Task: estimate the DFT-r2SCAN result for LuScCr₄Si₄ [P4/mmm].
Answer: B0 105 GPa

Task: estimate the DFT-r2SCAN result for MgZnS₂ [I4̄2d].
Answer: B0 68 GPa

Task: estimate the r2SCAN+U result for Li2MgFeO4 [Pmn21].
Answer: B0 67 GPa

Q: What does r2SCAN+rVV10 give for ZnGaTe2I [Cm]?
A: The B0 is 26 GPa.

Q: What does r2SCAN+U give for V(OH)₂ [P3̄m1]?
A: The B0 is 55 GPa.

Q: What does DFT-r2SCAN give for U₄Co₃Ni [R3m]?
A: The B0 is 178 GPa.

Task: estimate the r2SCAN+U+rVV10 result for orthorhombic copper germanate.
Answer: B0 66 GPa
Experiment gives it a bulk modulus of 39.5 GPa (orthorhombic, hydrostatic pressure medium, high-pressure X-ray diffraction).

Q: What does DFT-r2SCAN give for Nb₂SiC [P6₃/mmc]?
A: The B0 is 217 GPa.